Calculated properties

* calcium iodide [Pnnm, no. 58]: r²SCAN+rVV10 calculated band gap 3.9 eV [experiment: CaI2 (P-3m1): band gap 6.0 eV]
* KCaI3 [Cmcm]: HSE06 hybrid DFT calculated band gap 4.6 eV